bare a-InGaZnO4, band of the symmetric C-H stretch of CH3 bonded to Al (one mode per cell) at the reacting site after the step AlMe2* → AlMe* + Me* (earlier: AlMe3 monomer dissociates at its bond to Me), cell area 1.2 nm² / r2SCAN+rVV10 (remark: not checked against measurements; one small patch, and a learned potential made the glass; the product may have lower forms) / integrated IR absorption intensity per cell, polarised along the surface normal: 0.5 km/mol
(001) face of silicon (2×1 structure, rest of the surface covered with Cl), band of the symmetric Si-Cl stretch of Cl bonded to Si (mixed with the Si-Si stretch of SiH bonded to two Cl and Si; one mode per cell) at the reacting site after the step SiHCl3(g) → SiHCl2* + Cl* (at the two atoms of one dimer (bare Si and bare Si)), cell area 2.4 nm² / r2SCAN+rVV10 (remark: not checked against measurements; the product may have lower forms) / integrated IR absorption intensity per cell, polarised along the surface normal: 32 km/mol
alpha-cristobalite SiO2 (101) surface carrying 4.9 × 10¹⁴ single silanols/cm², band of the rock of CH3 bonded to Si (the lower in wavenumber of 2 such; 3 modes per cell) at the reacting site after the step O-H* + SiMe3(NC4H8) → O-SiMe2(NC4H8)* + CH4, cell area 1.6 nm² / r2SCAN+rVV10 (remark: not checked against measurements; the product may have lower forms; less sure, as it couples to atoms that were held) / integrated IR absorption intensity per cell, polarised along the surface normal: 9.6 km/mol
β-Si3N4(0001) with 6.0 NH2 and 6.0 NH per nm², band of the C-O stretch of CO bonded to Ru (the lower in wavenumber of 2 such; one mode per cell) at the reacting site after the step Ru(dmbd)(CO)3 → Ru(dmbd)(CO)2* + CO (dmbd = 2,3-dimethylbutadiene), 1.5 nm² cell / GGA-PBEsol (remark: not checked against measurements; the product may have lower forms) / integrated IR absorption intensity per cell, polarised along the surface normal: 0.2 km/mol
bare ruthenium (0001) substrate, band of the antisymmetric C-H stretch of CH3 bonded to Ru and Si (2 modes per cell) at the reacting site before the step Cl* + SiMe3* → SiMe3Cl (earlier: SiMe3Cl dissociates at its bond to Cl), cell area 1.0 nm² / r2SCAN+rVV10 (remark: not checked against measurements) / integrated IR absorption intensity per cell, polarised along the surface normal: 0.2 km/mol
(-111) facet of monoclinic HfO2 hydroxylated to 2.3 terminal and 2.3 bridging OH sites per nm², band of the Mo-Cl stretch of Cl bonded to Mo (mixed with the Hf-O stretch of O bonded to Hf and Mo; one mode per cell) at the reacting site before the step O-H* + O-MoO2Cl* → (O)2MoO2* + HCl (earlier: MoO2Cl2 binds at O-H and loses Cl as HCl), cell area 1.3 nm² / rev-vdW-DF2 (remark: not checked against measurements; other bonds also changed, which the equation doesn't show) / integrated IR absorption intensity per cell, polarised along the surface normal: 0.9 km/mol
hydroxyl-covered (0001) face of alpha-Al2O3 with 15.3 bridged OH groups/nm², band of the bend of OH bonded to two Al and Ru (mixed with the bend of OH bonded to two Al; the 3rd highest in wavenumber of 3 such; 2 modes per cell) at the reacting site after the step O-H* + RuCp2 → O-Ru(C5H5)* + CpH, cell area 1.4 nm² / GGA-PBEsol (remark: not checked against measurements; the product may have lower forms; rough, from few k-points) / integrated IR absorption intensity per cell, summed over both in-plane polarisations: 380 km/mol
bare iridium (111) substrate, band of the skeletal bend at CH bonded to two C and Ir (mixed with the symmetric Ir-C stretch of CH bonded to two C and Ir; the 4th highest in wavenumber of 4 such; 2 modes per cell) at the reacting site after the step RuCp2 → Ru(C5H5)* + C5H5*, cell area 1.0 nm² / r2SCAN+rVV10 (remark: not checked against measurements; the product may have lower forms) / integrated IR absorption intensity per cell, polarised along the surface normal: 0.0 km/mol
bare tungsten (110) substrate, band of the bend of CH bonded to two C and Ru (mixed with the C-C stretch of CH bonded to two C and Ru; the 3rd highest in wavenumber of 6 such; 2 modes per cell) at the reacting site after the step RuCp2 → Ru(C5H5)* + C5H5*, cell area 1.1 nm² / GGA-PBEsol (remark: not checked against measurements; the product may have lower forms) / integrated IR absorption intensity per cell, polarised along the surface normal: 0.3 km/mol
hydroxyl-covered monoclinic ZrO2(001) with 7.5 bridged OH groups per nm², band of the antisymmetric C-H stretch of CH3 bonded to Si (6 modes per cell) at the reacting site after the step O-H* + SiMe3(NMe2) → O-SiMe3* + HNMe2, cell area 1.1 nm² / GGA-PBEsol (remark: not checked against measurements; the product may have lower forms; rough, from few k-points) / integrated IR absorption intensity per cell, summed over both in-plane polarisations: 37 km/mol